Relaxed structures from a DFT study of interstitial Si at the threading edge (a-type) dislocation in SiC (P63mc)

They can include metastable forms and reference structures, such as a clean host or a free molecule. Learned potentials proposed many of the starting structures, and made any amorphous part.

The defect in the perfect supercell (C240Si241, charge -1, net moment 1 μB), relaxed in r2SCAN:
481
Lattice="15.3883 -15.992 0 15.3883 15.992 0 0 0 10.0766" pbc="T T T"
Si 13.834 -13.299 0.041
Si 16.94 -13.297 0.042
Si 12.301 -10.643 0.011
Si 15.387 -10.647 0.017
Si 18.475 -10.643 0.01
Si 10.763 -7.987 0.004
Si 13.846 -7.986 0.007
Si 16.929 -7.986 0.007
Si 20.013 -7.986 0.003
Si 9.223 -5.328 0
Si 12.305 -5.326 0.003
Si 15.387 -5.326 0.003
Si 18.47 -5.327 0.002
Si 21.551 -5.328 -0.001
Si 10.765 -2.666 0
Si 13.846 -2.666 0.001
Si 16.928 -2.666 0.001
Si 20.009 -2.667 0
Si 3.103 0.007 0.015
Si 6.153 -0.003 0.001
Si 9.229 -0.005 0
Si 12.307 -0.006 -0.001
Si 15.387 -0.006 -0.001
Si 18.467 -0.006 -0.001
Si 21.546 -0.005 -0.001
Si 27.674 0.007 0.013
Si 4.622 2.671 0.005
Si 7.692 2.661 0.001
Si 23.083 2.66 0.001
Si 26.156 2.669 0.005
Si 6.16 5.334 0.003
Si 24.616 5.333 0.004
Si 23.076 7.994 -0.001
C 13.849 13.28 1.828
C 16.922 13.272 1.82
C 13.844 -13.297 1.917
C 16.929 -13.295 1.919
C 12.303 -10.642 1.897
C 15.387 -10.639 1.906
C 18.473 -10.64 1.896
C 10.765 -7.986 1.891
C 13.846 -7.982 1.896
C 16.929 -7.982 1.895
C 20.011 -7.985 1.891
C 6.152 -5.34 1.885
C 9.227 -5.329 1.888
C 12.306 -5.325 1.891
C 15.387 -5.323 1.892
C 18.468 -5.324 1.891
C 21.548 -5.328 1.887
C 24.623 -5.339 1.883
C 4.612 -2.674 1.888
C 7.688 -2.669 1.887
C 10.767 -2.666 1.889
C 13.847 -2.665 1.889
C 16.927 -2.665 1.889
C 20.007 -2.666 1.888
C 23.085 -2.669 1.886
C 26.161 -2.675 1.884
C 3.102 0.005 1.878
C 6.152 -0.005 1.891
C 9.229 -0.005 1.889
C 12.308 -0.006 1.888
C 15.387 -0.006 1.888
C 18.467 -0.006 1.888
C 21.545 -0.005 1.888
C 24.621 -0.005 1.889
C 27.674 0.003 1.879
C 4.618 2.671 1.892
C 7.691 2.66 1.89
C 10.768 2.655 1.887
C 13.848 2.653 1.886
C 16.928 2.653 1.886
C 20.007 2.655 1.887
C 23.085 2.659 1.89
C 26.161 2.668 1.895
C 6.157 5.333 1.891
C 9.23 5.32 1.887
C 12.308 5.313 1.884
C 15.387 5.311 1.883
C 18.468 5.312 1.884
C 21.546 5.319 1.887
C 24.619 5.331 1.892
C 7.696 7.993 1.887
C 10.769 7.977 1.881
C 13.847 7.968 1.878
C 16.928 7.968 1.878
C 20.007 7.975 1.882
C 23.08 7.992 1.888
C 12.307 10.631 1.871
C 15.387 10.618 1.862
C 18.468 10.629 1.871
C 15.388 15.988 1.918
Si 1.581 -0.95 2.439
Si 29.199 -0.94 2.449
Si 15.386 -14.192 2.543
Si 13.842 -11.521 2.542
Si 16.934 -11.517 2.539
Si 9.23 -8.884 2.522
Si 12.303 -8.867 2.527
Si 15.387 -8.864 2.53
Si 18.473 -8.866 2.526
Si 21.546 -8.882 2.521
Si 7.689 -6.223 2.518
Si 10.765 -6.211 2.522
Si 13.846 -6.208 2.524
Si 16.928 -6.208 2.524
Si 20.01 -6.211 2.521
Si 23.085 -6.222 2.517
Si 6.148 -3.561 2.518
Si 9.225 -3.553 2.52
Si 12.306 -3.55 2.521
Si 18.468 -3.55 2.521
Si 21.549 -3.553 2.519
Si 24.626 -3.561 2.516
Si 15.387 -3.549 2.521
Si 4.609 -0.896 2.537
Si 7.687 -0.892 2.521
Si 10.766 -0.891 2.52
Si 13.847 -0.89 2.52
Si 16.927 -0.89 2.519
Si 20.008 -0.891 2.519
Si 23.086 -0.892 2.519
Si 26.162 -0.898 2.528
Si 3.074 1.78 2.521
Si 6.149 1.771 2.522
Si 9.227 1.77 2.52
Si 12.307 1.769 2.518
Si 15.387 1.769 2.518
Si 18.468 1.769 2.518
Si 21.548 1.77 2.519
Si 24.627 1.771 2.522
Si 27.706 1.776 2.525
Si 4.616 4.448 2.525
Si 7.691 4.436 2.521
Si 10.768 4.431 2.517
Si 13.847 4.429 2.515
Si 16.928 4.429 2.515
Si 20.007 4.43 2.517
Si 23.085 4.435 2.521
Si 26.16 4.446 2.525
Si 9.231 7.096 2.517
Si 12.308 7.089 2.513
Si 15.388 7.087 2.511
Si 18.468 7.089 2.513
Si 21.545 7.095 2.517
Si 13.847 9.746 2.505
Si 16.928 9.746 2.505
Si 10.77 9.752 2.511
Si 20.005 9.751 2.512
Si 12.311 12.408 2.499
Si 15.387 12.398 2.472
Si 18.463 12.407 2.502
C 1.761 -1.155 4.231
C 29.035 -1.107 4.26
C 15.375 -13.851 4.397
C 13.813 -11.45 4.432
C 16.963 -11.435 4.427
C 9.233 -8.884 4.417
C 21.543 -8.881 4.416
C 12.295 -8.843 4.42
C 15.386 -8.845 4.424
C 18.482 -8.838 4.42
C 7.697 -6.226 4.413
C 10.765 -6.204 4.416
C 13.846 -6.2 4.418
C 16.928 -6.199 4.418
C 20.011 -6.202 4.415
C 23.079 -6.225 4.412
C 6.162 -3.566 4.411
C 9.23 -3.552 4.414
C 21.544 -3.551 4.413
C 24.612 -3.566 4.409
C 12.307 -3.547 4.415
C 15.387 -3.545 4.416
C 18.467 -3.547 4.415
C 4.611 -0.89 4.429
C 7.691 -0.892 4.415
C 10.768 -0.89 4.414
C 13.847 -0.889 4.414
C 16.927 -0.889 4.414
C 20.006 -0.89 4.414
C 23.082 -0.892 4.413
C 26.154 -0.897 4.422
C 3.068 1.798 4.409
C 6.15 1.773 4.417
C 9.227 1.771 4.414
C 12.307 1.769 4.413
C 15.387 1.769 4.412
C 18.468 1.769 4.412
C 21.549 1.77 4.414
C 24.628 1.772 4.417
C 27.72 1.78 4.422
C 7.689 4.434 4.415
C 10.766 4.428 4.412
C 13.847 4.426 4.41
C 16.928 4.426 4.41
C 20.009 4.428 4.412
C 23.087 4.432 4.415
C 26.161 4.449 4.421
C 4.617 4.454 4.42
C 9.223 7.087 4.411
C 12.303 7.082 4.407
C 15.387 7.08 4.406
C 18.472 7.081 4.407
C 21.553 7.084 4.411
C 10.749 9.727 4.405
C 13.838 9.729 4.4
C 16.936 9.728 4.401
C 20.029 9.722 4.405
C 12.253 12.334 4.391
C 18.525 12.323 4.394
C 15.385 12.352 4.366
Si 15.383 14.918 4.869
Si 16.993 -13.185 5.049
Si 18.494 -10.601 5.049
Si 10.759 -7.975 5.043
Si 13.843 -7.971 5.045
Si 16.931 -7.971 5.045
Si 20.017 -7.972 5.042
Si 6.154 -5.344 5.033
Si 9.226 -5.325 5.038
Si 12.305 -5.32 5.041
Si 15.387 -5.319 5.041
Si 18.47 -5.32 5.04
Si 21.549 -5.325 5.038
Si 24.62 -5.344 5.033
Si 4.614 -2.683 5.031
Si 7.689 -2.669 5.037
Si 10.766 -2.664 5.039
Si 13.847 -2.662 5.039
Si 16.927 -2.662 5.039
Si 20.008 -2.664 5.038
Si 23.084 -2.669 5.036
Si 26.157 -2.687 5.03
Si 3.015 -0.006 5.041
Si 6.144 -0.009 5.04
Si 9.226 -0.005 5.038
Si 12.306 -0.004 5.038
Si 15.387 -0.004 5.037
Si 18.468 -0.004 5.037
Si 21.547 -0.005 5.037
Si 24.625 -0.009 5.039
Si 27.724 -0.023 5.03
Si 4.614 2.668 5.04
Si 7.687 2.658 5.039
Si 10.766 2.655 5.037
Si 13.847 2.654 5.036
Si 16.928 2.654 5.036
Si 20.009 2.655 5.037
Si 23.09 2.657 5.039
Si 26.167 2.663 5.043
Si 6.157 5.333 5.041
Si 9.227 5.316 5.037
Si 12.306 5.312 5.034
Si 15.387 5.312 5.033
Si 18.469 5.312 5.034
Si 21.549 5.315 5.037
Si 24.62 5.33 5.041
Si 7.695 7.991 5.037
Si 10.761 7.966 5.033
Si 13.845 7.965 5.029
Si 16.93 7.965 5.029
Si 20.015 7.963 5.033
Si 23.081 7.99 5.037
Si 12.286 10.596 5.028
Si 15.387 10.606 5.018
Si 18.492 10.59 5.029
Si 13.778 13.186 5.034
Si 16.999 13.177 5.03
Si 13.795 -13.204 5.058
Si 12.285 -10.607 5.051
Si 15.386 -10.613 5.053
Si 15.677 -15.176 5.564
C 12.294 -10.628 6.939
C 15.386 -10.628 6.941
C 18.482 -10.624 6.938
C 10.762 -7.981 6.931
C 13.844 -7.977 6.934
C 16.93 -7.978 6.934
C 20.014 -7.979 6.931
C 6.152 -5.34 6.923
C 9.226 -5.327 6.927
C 12.305 -5.323 6.929
C 15.387 -5.322 6.93
C 18.469 -5.323 6.929
C 21.549 -5.326 6.926
C 24.623 -5.339 6.922
C 4.621 -2.675 6.92
C 7.691 -2.668 6.926
C 10.768 -2.665 6.927
C 13.847 -2.664 6.928
C 16.927 -2.664 6.928
C 20.007 -2.665 6.927
C 23.083 -2.667 6.925
C 26.155 -2.674 6.919
C 3.063 0.001 6.947
C 6.154 -0.002 6.927
C 9.229 -0.004 6.927
C 12.308 -0.005 6.926
C 15.387 -0.006 6.926
C 18.467 -0.005 6.926
C 21.546 -0.004 6.926
C 24.623 -0.003 6.926
C 27.72 0.005 6.931
C 4.614 2.674 6.931
C 7.691 2.661 6.928
C 10.768 2.656 6.926
C 13.848 2.653 6.924
C 16.927 2.653 6.924
C 20.007 2.655 6.925
C 23.084 2.66 6.928
C 26.16 2.674 6.932
C 6.159 5.335 6.93
C 9.231 5.319 6.925
C 12.308 5.314 6.923
C 15.388 5.311 6.921
C 18.467 5.313 6.923
C 21.545 5.318 6.926
C 24.618 5.333 6.93
C 7.697 7.993 6.926
C 10.767 7.974 6.922
C 13.848 7.97 6.917
C 16.928 7.97 6.917
C 20.009 7.973 6.922
C 23.079 7.992 6.926
C 12.303 10.625 6.915
C 15.387 10.634 6.907
C 18.473 10.623 6.916
C 13.795 13.276 6.919
C 16.98 13.276 6.918
C 13.828 -13.268 6.955
C 16.943 -13.253 6.963
C 15.376 -15.788 7.276
Si 15.386 14.256 7.327
Si 4.608 -4.453 7.549
Si 26.168 -4.452 7.549
Si 12.309 8.86 7.549
Si 15.388 8.862 7.544
Si 13.843 11.522 7.548
Si 16.934 11.522 7.546
Si 12.292 -12.401 7.576
Si 15.386 -12.398 7.59
Si 18.484 -12.395 7.579
Si 10.759 -9.755 7.567
Si 13.842 -9.751 7.569
Si 16.932 -9.753 7.568
Si 20.018 -9.753 7.566
Si 9.223 -7.102 7.56
Si 12.303 -7.097 7.563
Si 15.387 -7.096 7.563
Si 18.472 -7.097 7.562
Si 21.552 -7.101 7.559
Si 7.685 -4.443 7.556
Si 10.764 -4.44 7.559
Si 13.846 -4.439 7.56
Si 16.928 -4.439 7.56
Si 20.01 -4.44 7.559
Si 23.09 -4.443 7.555
Si 3.079 -1.789 7.558
Si 6.148 -1.782 7.554
Si 9.226 -1.78 7.558
Si 12.306 -1.78 7.558
Si 15.387 -1.78 7.558
Si 18.468 -1.78 7.558
Si 21.548 -1.78 7.557
Si 24.626 -1.782 7.553
Si 27.699 -1.787 7.555
Si 4.615 0.886 7.555
Si 7.688 0.884 7.559
Si 10.767 0.881 7.557
Si 13.847 0.88 7.557
Si 16.928 0.88 7.557
Si 20.008 0.881 7.557
Si 23.087 0.884 7.559
Si 26.163 0.888 7.552
Si 9.229 3.545 7.558
Si 12.308 3.541 7.555
Si 15.387 3.54 7.554
Si 18.467 3.541 7.555
Si 21.546 3.544 7.558
Si 6.155 3.555 7.56
Si 24.62 3.554 7.561
Si 7.698 6.217 7.558
Si 10.77 6.204 7.555
Si 13.849 6.2 7.552
Si 16.927 6.2 7.552
Si 20.006 6.203 7.555
Si 23.078 6.216 7.559
Si 9.237 8.877 7.554
Si 18.467 8.859 7.55
Si 21.538 8.876 7.554
Si 1.596 0.962 7.681
Si 29.183 0.963 7.67
C 4.609 -4.45 9.446
C 23.089 -4.444 9.45
C 26.166 -4.45 9.445
C 3.077 -1.774 9.449
C 24.624 -1.78 9.449
C 27.697 -1.772 9.446
C 4.63 0.898 9.448
C 26.147 0.896 9.445
C 12.309 3.539 9.45
C 15.388 3.537 9.449
C 18.466 3.539 9.45
C 10.772 6.205 9.449
C 13.848 6.198 9.446
C 16.927 6.197 9.446
C 20.004 6.203 9.449
C 9.238 8.878 9.449
C 12.311 8.863 9.443
C 15.388 8.855 9.436
C 18.465 8.861 9.443
C 21.538 8.877 9.45
C 13.852 11.522 9.431
C 16.923 11.519 9.428
C 15.388 14.225 9.384
C 12.297 -12.414 9.469
C 15.386 -12.423 9.481
C 18.479 -12.413 9.47
C 10.761 -9.76 9.46
C 13.845 -9.76 9.464
C 16.929 -9.76 9.463
C 20.015 -9.759 9.458
C 9.224 -7.104 9.454
C 12.305 -7.101 9.457
C 15.387 -7.1 9.458
C 18.47 -7.101 9.457
C 21.551 -7.103 9.453
C 7.686 -4.444 9.451
C 10.765 -4.442 9.454
C 13.846 -4.441 9.455
C 16.928 -4.441 9.455
C 20.009 -4.442 9.453
C 6.15 -1.78 9.451
C 9.228 -1.78 9.453
C 12.307 -1.781 9.453
C 15.387 -1.782 9.453
C 18.467 -1.781 9.452
C 21.547 -1.781 9.452
C 1.585 0.929 9.545
C 7.695 0.885 9.454
C 10.77 0.88 9.452
C 13.848 0.878 9.451
C 16.927 0.878 9.451
C 20.005 0.88 9.451
C 23.08 0.885 9.453
C 29.189 0.929 9.537
C 9.232 3.546 9.452
C 21.543 3.545 9.452
C 6.16 3.559 9.454
C 24.617 3.557 9.456
C 7.699 6.218 9.453
C 23.077 6.217 9.453
Si 13.873 13.319 10.021
Si 16.902 13.315 10.018
Si 15.387 -15.987 10.063
Si 6.145 -5.335 10.072
Si 24.63 -5.335 10.071
Si 4.604 -2.668 10.074
Si 7.684 -2.667 10.075
Si 23.09 -2.667 10.074
Si 26.17 -2.668 10.071
Si 24.621 -0.003 10.075
Si 10.769 2.656 10.075
Si 13.848 2.654 10.074
Si 16.927 2.654 10.074
Si 20.006 2.656 10.075
Si 9.233 5.322 10.075
Si 12.309 5.316 10.072
Si 15.388 5.314 10.071
Si 18.466 5.315 10.072
Si 21.543 5.321 10.075
Si 7.7 7.995 10.075
Si 10.774 7.983 10.07
Si 13.849 7.976 10.066
Si 16.926 7.975 10.066
Si 20.002 7.981 10.071
Si 12.317 10.645 10.062
Si 15.388 10.635 10.055
Si 18.459 10.644 10.063

The defect in the perfect supercell (C240Si241, charge -1, net moment 1 μB), relaxed in r2SCAN:
481
Lattice="15.3883 -15.992 0 15.3883 15.992 0 0 0 10.0766" pbc="T T T"
Si 13.847 -13.318 0.015
Si 12.308 -10.652 0.007
Si 15.383 -10.613 0.035
Si 18.472 -10.62 0.033
Si 10.769 -7.99 0.003
Si 13.842 -7.973 0.012
Si 16.928 -7.972 0.014
Si 20.011 -7.974 0.014
Si 23.083 -7.991 0.005
Si 12.305 -5.318 0.003
Si 15.387 -5.316 0.006
Si 18.469 -5.316 0.007
Si 21.549 -5.319 0.005
Si 24.624 -5.33 -0.001
Si 13.847 -2.658 0.001
Si 16.928 -2.657 0.003
Si 20.01 -2.657 0.003
Si 23.09 -2.659 0
Si 3.077 0.024 0.009
Si 15.388 0.003 0
Si 18.468 0.003 0.001
Si 21.549 0.003 0
Si 4.613 2.678 0.01
Si 7.689 2.666 0.001
Si 10.767 2.664 -0.001
Si 13.847 2.663 -0.001
Si 16.927 2.663 -0.001
Si 20.008 2.663 -0.001
Si 23.087 2.664 0
Si 6.154 5.34 0.011
Si 9.229 5.329 0.003
Si 12.307 5.325 -0.001
Si 24.623 5.33 0.002
Si 10.769 7.99 0
Si 30.761 0.013 0.058
Si 16.949 -13.22 0.175
C 13.85 -13.318 1.904
C 12.312 -10.652 1.896
C 15.389 -10.627 1.922
C 18.465 -10.633 1.922
C 7.697 -8.002 1.887
C 10.772 -7.99 1.892
C 13.846 -7.975 1.899
C 16.928 -7.973 1.902
C 20.007 -7.978 1.902
C 23.08 -7.994 1.894
C 6.16 -5.343 1.88
C 9.233 -5.33 1.885
C 12.308 -5.319 1.891
C 15.387 -5.315 1.895
C 18.468 -5.316 1.895
C 21.546 -5.321 1.893
C 24.62 -5.332 1.888
C 4.621 -2.686 1.862
C 7.695 -2.668 1.879
C 10.77 -2.66 1.886
C 13.848 -2.656 1.89
C 16.928 -2.656 1.891
C 20.007 -2.657 1.891
C 23.084 -2.661 1.889
C 26.159 -2.669 1.884
C 3.093 -0.009 1.9
C 6.164 0.002 1.866
C 9.233 0.002 1.883
C 12.31 0.003 1.887
C 15.388 0.004 1.889
C 18.467 0.004 1.889
C 21.545 0.003 1.889
C 24.62 0.001 1.886
C 27.68 -0.001 1.873
C 4.614 2.669 1.899
C 7.69 2.665 1.891
C 10.768 2.664 1.888
C 13.847 2.664 1.888
C 16.927 2.664 1.888
C 20.007 2.664 1.888
C 23.085 2.665 1.889
C 26.162 2.667 1.889
C 6.151 5.336 1.9
C 9.228 5.328 1.892
C 12.307 5.325 1.888
C 15.387 5.324 1.887
C 18.467 5.324 1.886
C 21.547 5.325 1.887
C 24.625 5.33 1.891
C 10.767 7.988 1.888
C 13.847 7.985 1.885
C 16.927 7.984 1.884
C 20.007 7.985 1.884
C 12.306 10.646 1.883
C 15.387 10.645 1.88
C 18.468 10.644 1.878
C 13.844 13.303 1.862
C 16.929 13.304 1.859
C 15.372 15.974 1.933
C 16.928 -13.264 2.014
Si 13.853 -11.536 2.536
Si 9.238 -8.887 2.521
Si 12.313 -8.877 2.527
Si 15.386 -8.856 2.54
Si 18.467 -8.861 2.542
Si 21.54 -8.878 2.53
Si 7.699 -6.226 2.515
Si 10.773 -6.215 2.521
Si 13.848 -6.203 2.527
Si 16.928 -6.201 2.529
Si 20.007 -6.204 2.529
Si 23.081 -6.216 2.523
Si 6.16 -3.567 2.505
Si 9.233 -3.554 2.514
Si 24.623 -3.554 2.519
Si 12.309 -3.545 2.52
Si 15.388 -3.542 2.523
Si 18.468 -3.542 2.524
Si 21.547 -3.546 2.522
Si 1.546 -0.915 2.494
Si 4.641 -0.91 2.484
Si 7.695 -0.89 2.509
Si 10.77 -0.885 2.517
Si 13.849 -0.882 2.52
Si 16.928 -0.882 2.521
Si 20.008 -0.882 2.521
Si 23.086 -0.885 2.52
Si 26.159 -0.89 2.522
Si 29.198 -0.915 2.491
Si 6.149 1.775 2.522
Si 9.228 1.777 2.519
Si 12.307 1.778 2.519
Si 15.387 1.779 2.519
Si 18.468 1.778 2.52
Si 21.548 1.778 2.52
Si 24.627 1.776 2.521
Si 27.7 1.772 2.524
Si 7.687 4.442 2.525
Si 10.766 4.44 2.52
Si 13.847 4.439 2.518
Si 16.927 4.439 2.518
Si 20.008 4.439 2.518
Si 23.088 4.44 2.52
Si 26.167 4.442 2.525
Si 4.609 4.45 2.539
Si 9.227 7.105 2.522
Si 12.306 7.102 2.518
Si 15.387 7.1 2.516
Si 18.467 7.1 2.516
Si 21.548 7.101 2.517
Si 10.767 9.765 2.518
Si 13.846 9.763 2.514
Si 16.927 9.762 2.512
Si 20.008 9.761 2.511
Si 12.305 12.425 2.51
Si 15.384 12.426 2.503
Si 18.468 12.423 2.5
Si 15.381 -14.208 2.56
Si 16.924 -11.498 2.601
Si 3.08 1.783 2.553
C 4.681 -0.939 4.348
C 29.165 -0.944 4.34
C 15.369 -14.237 4.448
C 13.855 -11.533 4.424
C 9.24 -8.888 4.415
C 12.313 -8.873 4.421
C 15.387 -8.852 4.429
C 18.465 -8.862 4.434
C 21.538 -8.879 4.425
C 7.705 -6.231 4.408
C 10.776 -6.214 4.415
C 13.848 -6.199 4.419
C 16.928 -6.197 4.423
C 20.005 -6.204 4.422
C 23.078 -6.218 4.418
C 6.173 -3.58 4.398
C 9.239 -3.556 4.409
C 24.617 -3.558 4.413
C 12.311 -3.543 4.414
C 15.389 -3.539 4.417
C 18.467 -3.54 4.418
C 21.544 -3.546 4.417
C 1.557 -0.946 4.367
C 7.707 -0.895 4.404
C 10.775 -0.885 4.411
C 13.85 -0.881 4.414
C 16.928 -0.88 4.415
C 20.006 -0.882 4.415
C 23.082 -0.886 4.414
C 26.152 -0.893 4.415
C 3.094 1.761 4.44
C 6.152 1.772 4.419
C 9.229 1.777 4.414
C 12.308 1.779 4.413
C 15.387 1.779 4.414
C 18.467 1.779 4.414
C 21.546 1.778 4.414
C 24.623 1.776 4.415
C 27.697 1.771 4.415
C 4.608 4.447 4.434
C 7.686 4.441 4.42
C 10.766 4.44 4.415
C 13.846 4.439 4.413
C 16.927 4.439 4.412
C 20.008 4.439 4.413
C 23.087 4.44 4.415
C 26.166 4.444 4.419
C 9.225 7.102 4.416
C 12.304 7.099 4.413
C 15.386 7.098 4.41
C 18.468 7.098 4.41
C 21.55 7.099 4.411
C 10.761 9.758 4.411
C 13.843 9.756 4.408
C 16.928 9.757 4.406
C 20.013 9.755 4.405
C 12.296 12.41 4.403
C 15.381 12.416 4.4
C 18.478 12.411 4.396
C 16.922 -11.529 4.474
Si 3.15 -0.059 4.932
Si 15.324 15.902 4.912
Si 7.702 -8.006 5.036
Si 10.775 -7.992 5.042
Si 13.846 -7.974 5.05
Si 23.078 -7.995 5.044
Si 6.166 -5.351 5.03
Si 9.237 -5.332 5.035
Si 12.309 -5.318 5.041
Si 15.388 -5.314 5.044
Si 18.468 -5.315 5.045
Si 21.545 -5.321 5.043
Si 24.618 -5.333 5.039
Si 4.636 -2.7 5.019
Si 7.7 -2.673 5.028
Si 10.772 -2.661 5.035
Si 13.849 -2.656 5.039
Si 16.928 -2.655 5.041
Si 20.008 -2.657 5.041
Si 23.085 -2.661 5.039
Si 26.159 -2.669 5.036
Si 6.168 -0.013 5.027
Si 9.235 -0.001 5.034
Si 12.31 0.003 5.037
Si 15.389 0.005 5.039
Si 18.468 0.004 5.039
Si 21.548 0.002 5.039
Si 24.625 -0.002 5.041
Si 7.687 2.663 5.04
Si 10.766 2.664 5.038
Si 13.847 2.665 5.037
Si 16.928 2.664 5.037
Si 20.008 2.664 5.038
Si 23.089 2.663 5.039
Si 26.167 2.662 5.043
Si 9.225 5.327 5.041
Si 12.305 5.325 5.038
Si 15.387 5.325 5.036
Si 18.468 5.324 5.036
Si 21.55 5.324 5.037
Si 24.629 5.327 5.041
Si 10.764 7.986 5.038
Si 13.845 7.984 5.035
Si 16.927 7.984 5.033
Si 20.01 7.982 5.034
Si 12.3 10.642 5.033
Si 15.383 10.643 5.03
Si 18.473 10.639 5.027
Si 13.83 13.299 5.031
Si 16.93 13.285 5.019
Si 16.922 -13.353 5.121
Si 13.838 -13.316 5.052
Si 12.316 -10.653 5.05
Si 15.381 -10.629 5.067
Si 18.463 -10.64 5.075
Si 16.926 -7.973 5.054
Si 20.005 -7.979 5.052
Si 27.699 -0.007 5.055
Si 4.609 2.666 5.058
Si 6.147 5.334 5.051
C 15.213 15.647 6.704
C 3.295 -0.239 6.791
Si 1.572 0.253 6.773
C 13.821 -13.259 6.91
C 12.299 -10.632 6.939
C 15.342 -10.536 6.944
C 10.767 -7.983 6.931
C 16.929 -7.956 6.942
C 20.019 -7.957 6.939
C 23.081 -7.993 6.933
C 13.83 -7.943 6.937
C 6.175 -5.369 6.918
C 9.235 -5.33 6.924
C 12.303 -5.308 6.929
C 15.387 -5.308 6.933
C 18.47 -5.309 6.934
C 21.55 -5.314 6.931
C 24.619 -5.334 6.927
C 4.664 -2.755 6.911
C 7.702 -2.674 6.917
C 10.771 -2.658 6.924
C 13.848 -2.654 6.928
C 16.928 -2.653 6.93
C 20.008 -2.655 6.929
C 23.086 -2.659 6.927
C 26.16 -2.672 6.923
C 6.167 -0.01 6.917
C 9.236 0 6.922
C 12.31 0.004 6.926
C 15.388 0.004 6.927
C 18.468 0.004 6.928
C 21.549 0.003 6.928
C 24.631 0.003 6.927
C 27.745 0.013 6.935
C 4.589 2.669 6.949
C 7.685 2.665 6.928
C 10.766 2.664 6.926
C 13.846 2.663 6.926
C 16.927 2.663 6.926
C 20.006 2.663 6.926
C 23.083 2.664 6.927
C 26.154 2.668 6.929
C 6.153 5.338 6.94
C 9.227 5.325 6.929
C 12.305 5.322 6.926
C 15.386 5.32 6.925
C 18.467 5.32 6.924
C 21.547 5.322 6.926
C 24.622 5.329 6.929
C 10.761 7.977 6.926
C 13.843 7.975 6.923
C 16.927 7.974 6.921
C 20.011 7.975 6.922
C 23.09 7.982 6.925
C 12.288 10.615 6.921
C 15.382 10.623 6.918
C 18.477 10.619 6.916
C 13.798 13.22 6.921
C 16.943 13.251 6.912
C 16.921 -12.969 6.969
C 18.501 -10.573 6.957
Si 4.639 -4.5 7.545
Si 3.134 -1.898 7.541
Si 6.16 -1.795 7.543
Si 27.709 -1.77 7.546
Si 4.608 0.867 7.543
Si 7.694 0.885 7.55
Si 26.197 0.883 7.549
Si 16.933 11.494 7.545
Si 15.342 14.069 7.526
Si 12.297 -12.423 7.553
Si 15.32 -12.291 7.573
Si 18.48 -12.332 7.603
Si 10.766 -9.762 7.563
Si 13.818 -9.708 7.572
Si 16.924 -9.73 7.575
Si 20.022 -9.724 7.575
Si 9.231 -7.107 7.557
Si 12.298 -7.079 7.563
Si 15.383 -7.081 7.567
Si 18.471 -7.082 7.569
Si 21.552 -7.086 7.566
Si 7.696 -4.451 7.551
Si 10.767 -4.432 7.557
Si 13.846 -4.428 7.561
Si 16.928 -4.428 7.563
Si 20.01 -4.429 7.562
Si 23.088 -4.433 7.559
Si 26.161 -4.448 7.554
Si 9.232 -1.776 7.552
Si 12.309 -1.771 7.557
Si 15.388 -1.77 7.559
Si 18.469 -1.77 7.56
Si 21.55 -1.771 7.559
Si 24.631 -1.773 7.553
Si 10.77 0.888 7.556
Si 13.848 0.889 7.557
Si 16.929 0.889 7.558
Si 20.01 0.888 7.558
Si 23.095 0.888 7.557
Si 29.44 0.948 7.587
Si 12.305 3.549 7.557
Si 15.387 3.547 7.557
Si 18.468 3.547 7.557
Si 21.548 3.547 7.557
Si 24.625 3.549 7.559
Si 6.143 3.553 7.567
Si 9.224 3.55 7.559
Si 7.692 6.22 7.564
Si 10.764 6.208 7.559
Si 13.846 6.206 7.556
Si 16.927 6.204 7.555
Si 20.009 6.205 7.555
Si 23.087 6.209 7.558
Si 9.232 8.882 7.559
Si 12.298 8.858 7.555
Si 15.385 8.858 7.552
Si 18.47 8.856 7.551
Si 21.553 8.86 7.553
Si 13.822 11.487 7.551
Si 16.353 -14.341 8.125
C 4.616 -4.459 9.439
C 7.691 -4.445 9.446
C 26.162 -4.447 9.45
C 3.075 -1.772 9.432
C 6.153 -1.78 9.439
C 9.229 -1.775 9.447
C 24.626 -1.775 9.45
C 27.7 -1.781 9.445
C 4.607 0.897 9.439
C 7.692 0.891 9.444
C 26.157 0.894 9.445
C 16.927 6.207 9.449
C 20.006 6.208 9.45
C 12.308 8.87 9.45
C 15.387 8.866 9.447
C 18.467 8.867 9.446
C 21.544 8.873 9.448
C 13.849 11.528 9.443
C 16.928 11.528 9.438
C 15.394 14.22 9.431
C 12.307 -12.425 9.454
C 15.383 -12.382 9.5
C 18.478 -12.388 9.506
C 10.767 -9.763 9.458
C 13.837 -9.74 9.469
C 16.928 -9.743 9.474
C 20.015 -9.744 9.472
C 9.229 -7.105 9.452
C 12.302 -7.089 9.458
C 15.385 -7.088 9.463
C 18.47 -7.088 9.464
C 21.55 -7.093 9.46
C 10.766 -4.434 9.452
C 13.846 -4.431 9.456
C 16.928 -4.43 9.458
C 20.009 -4.432 9.457
C 23.088 -4.436 9.454
C 12.308 -1.772 9.452
C 15.388 -1.772 9.454
C 18.468 -1.772 9.455
C 21.548 -1.773 9.454
C 10.769 0.889 9.45
C 13.848 0.888 9.452
C 16.927 0.888 9.453
C 20.007 0.888 9.453
C 23.084 0.889 9.452
C 29.229 0.886 9.487
C 12.308 3.549 9.452
C 15.387 3.547 9.451
C 18.466 3.548 9.451
C 21.545 3.55 9.452
C 6.155 3.562 9.461
C 9.23 3.553 9.454
C 24.621 3.555 9.454
C 7.695 6.223 9.46
C 10.769 6.212 9.453
C 13.847 6.208 9.45
C 23.083 6.215 9.452
C 9.234 8.884 9.454
C 1.539 1.002 9.74
Si 16.925 13.317 10.049
Si 6.155 -5.34 10.069
Si 9.23 -5.329 10.074
Si 4.614 -2.674 10.057
Si 7.69 -2.666 10.067
Si 10.767 -2.66 10.074
Si 26.166 -2.666 10.07
Si 6.15 0.003 10.057
Si 9.228 0.002 10.071
Si 12.308 0.003 10.075
Si 24.628 0.004 10.072
Si 27.691 0.001 10.067
Si 26.165 2.667 10.075
Si 15.387 5.323 10.074
Si 18.467 5.323 10.074
Si 21.547 5.325 10.075
Si 13.847 7.985 10.073
Si 16.927 7.983 10.072
Si 20.006 7.984 10.072
Si 23.084 7.991 10.075
Si 15.387 10.646 10.067
Si 18.466 10.645 10.066
Si 12.309 10.651 10.072
Si 13.85 13.318 10.056
